DFT results

We ran r²SCAN on Ba2AgZn4Ge3 in P-4m2 and found that its mean Bader charge (Ba) is 1.23 e, its mean Bader charge (Ag) is -0.39 e, its mean Bader charge (Zn) is 0.09 e and its mean Bader charge (Ge) is -0.81 e.

We ran r²SCAN on tetragonal FeMn2MgC in No. 123 and found that its magnetic moment is 0.00 μB/atom.

We ran r²SCAN on BaPd2F11 in I4/mcm and found that its elastic constant (C11) is 63.1 GPa, its elastic constant (C12) is 41.9 GPa, its elastic constant (C13) is 31.0 GPa, its elastic constant (C33) is 43.5 GPa, its elastic constant (C44) is 18.2 GPa and its elastic constant (C66) is 16.2 GPa.

We ran r²SCAN on monoclinic Al9Cu3Ca2 in No. 15 and found that its states at the Fermi level per eV per atom of its element (Ca 3d) is 0.44, its states at the Fermi level per eV per atom of its element (Cu 3d) is 0.14 and its states at the Fermi level per eV per atom of its element (Al 3p) is 0.27.

We ran r²SCAN on tetragonal Ag2Pd4La in No. 139 (remark: metallic, and in good metals electrons carry most of the heat) and found that its electronic thermal conductivity by Wiedemann Franz at 300 K is 37 W/(m K), its bulk over shear modulus is 3.94, its longitudinal sound speed is 4.01 km/s, its transverse sound speed is 1.75 km/s, its mean sound speed is 1.97 km/s, its Debye temperature is 223 K and its minimum lattice thermal conductivity is 0.60 W/(m K).

When orthorhombic Ag8SiS6 in No. 31 is calculated with r2SCAN shifted to the HSE06 gap, the refractive index at long wavelengths is 2.72, the electronic permittivity is 7.42, the refractive index at 589 nm is 2.89, the birefringence at long wavelengths is 0.023, the birefringence at 589 nm is 0.058 and the onset of direct absorption at 1 per μm is 1.41 eV.

When monoclinic Fe2BaSe3 in No. 6 is calculated with r2SCAN+rVV10, the energy above hull is 0.0 meV/atom, the cohesive energy is 4.45 eV/atom and the density is 5.44 g/cm³.

We ran r²SCAN on monoclinic ErCsP2O7 in No. 14 and found that its nearest neighbours (P–O) is 1.51 Å, its nearest neighbours (Er–O) is 2.18 Å and its nearest neighbours (Cs–O) is 3.08 Å.